Computed values

r²SCAN, of the electrons alone, at long wavelengths predicts that Bi2ZnPdO6 (P2_1/c) has a refractive index of 2.970 and a birefringence of 0.323.